Within Boltzmann equation in the hybrid HSE06, Be1 Te4 Zn3 (P-43m) (temperature: 300) is found to have an average lattice thermal conductivity at 300 K from the Boltzmann transport equation (HSE06) of 15.05 W/(m·K), a lowest directional lattice thermal conductivity at 300 K from the Boltzmann transport equation with HSE06 of 15.05 W/(m·K), a max/min LTC anisotropy at 300 K (DFT-HSE06 + BTE) of 1.00, an average phonon broadening relative to mode frequency at 300 K from the BTE with the HSE06 hybrid functional of 0.65 % and a fractional contribution of the wave-like channel to κph at T = 300 K (BTE, HSE06 force constants) of 0.93 %.
Within r2SCAN, the (001) surface of Mn2Pd5Cu (Cmmm) is found to have a γ_surf of 1.70 J m-2.
IrAsS (Pca21) was studied in r2SCAN, where its lattice thermal conductivity along the a axis at 300 K from the Boltzmann transport equation with r2SCAN equals 34.72 W/(m·K), its phonon thermal conductivity along b at 300 K from r²SCAN Boltzmann transport calculations equals 32.18 W/(m·K), its c-axis phonon thermal conductivity κph at T = 300 K (Boltzmann transport equation, r²SCAN meta-GGA) equals 36.45 W/(m·K), its r2SCAN BTE mean free path Λ50 at 50% thermal conductivity accumulation at 300 K equals 193.8 nm, its average lattice thermal conductivity κL at 300 K without isotope scattering (Boltzmann transport equation, r2SCAN) equals 34.80 W/(m·K) and its four-phonon scattering rate of heat-carrying phonons normalized to their total rate at 300 K (Boltzmann equation, r2SCAN functional) equals 2.1 %.
Within r2SCAN, ilmenite-type zinc metatitanate is found to have a lattice thermal conductivity along the a axis at 300 K from the Boltzmann transport equation with r2SCAN of 6.45 W/(m·K), a phonon thermal conductivity along b at 300 K from r²SCAN Boltzmann transport calculations of 6.45 W/(m·K), a c-axis phonon thermal conductivity κph at T = 300 K (Boltzmann transport equation, r²SCAN meta-GGA) of 5.23 W/(m·K), a r2SCAN BTE mean free path Λ50 at 50% thermal conductivity accumulation at 300 K of 32.6 nm, an average lattice thermal conductivity κL at 300 K without isotope scattering (Boltzmann transport equation, r2SCAN) of 6.09 W/(m·K) and a four-phonon scattering rate of heat-carrying phonons normalized to their total rate at 300 K (Boltzmann equation, r2SCAN functional) of 14.0 %.